α-quartz SiO2 in P3221, Sn on Si's site next to Zr on Si's site, charge +1, spin 1/2, about C1 symmetry, nucleus: Sn with 4 O at 1.90 to 2.01 Å, part of the defect, 2.01 Å from the atom with the most spin
functional: HSE06
remark: the isotropic part lacks core polarization
smallest-magnitude principal value of the ¹¹⁹Sn hyperfine tensor: 408 MHz
principal ¹¹⁹Sn hyperfine coupling constant of intermediate magnitude: 416 MHz
largest-magnitude principal value of the ¹¹⁹Sn hyperfine tensor: 452 MHz

rutile SnO2 in P42/mnm, N on O's site next to Sb on Sn's site, charge +1, spin 1/2, about Cs symmetry, nucleus: Sn with 6 O at 2.05 to 2.09 Å, 4.71 Å from the atom with the most spin
functional: HSE06
remark: the isotropic part lacks core polarization
smallest-magnitude principal value of the ¹¹⁹Sn hyperfine tensor: 16.6 MHz
principal ¹¹⁹Sn hyperfine coupling constant of intermediate magnitude: 16.6 MHz
largest-magnitude principal value of the ¹¹⁹Sn hyperfine tensor: 18.5 MHz